Within r²SCAN+rVV10, Ag$_{2}$U$_{3}$S$_{8}$ [C2/m, No. 12] is found to have an average electron effective mass of 0.72 mₑ.

Fr2NbBr4Cl2 [I4/mmm] was studied in r²SCAN+rVV10, where its average electron effective mass equals 2.90 mₑ.

Tl$_{2}$LaYSe$_{4}$ [P2/m, No. 10] was studied in r²SCAN+rVV10, where its average electron effective mass equals 0.92 mₑ.

Ba2TmNbO6 [Fm-3m] was studied in r2SCAN, where its average electron effective mass equals 0.78 mₑ.

Within r²SCAN+rVV10, Fr2TeCl4 [I4/mmm] is found to have an average electron effective mass of 1.10 mₑ.

Within r²SCAN+U, MgV(CO$_{3}$)$_{2}$ [R$\bar{3}$, No. 148] is found to have an average electron effective mass of 3.90 mₑ.

C38H12F10N4 [P-1] was studied in r²SCAN+rVV10, where its average electron effective mass equals 2.10 mₑ.

Within r²SCAN+U, Sr$_{2}$Ni$_{3}$F$_{10}$ [C2/m, No. 12] is found to have an average electron effective mass of 33.00 mₑ.

Within r²SCAN+rVV10, RbMo2O2F9 [P2/c] is found to have an average electron effective mass of 26.00 mₑ.

Within r²SCAN+rVV10, Cs$_{4}$AtBr$_{3}$ [Cmmm, No. 65] is found to have an average electron effective mass of 0.36 mₑ.

NaBi$_{2}$IrO$_{6}$ [P2$_{1}$/c, No. 14] was studied in r2SCAN, where its average electron effective mass equals 2.20 mₑ.

Cs$_{2}$BaCdCl$_{6}$ [Fm$\bar{3}$m, No. 225] was studied in r²SCAN+rVV10, where its average electron effective mass equals 0.43 mₑ.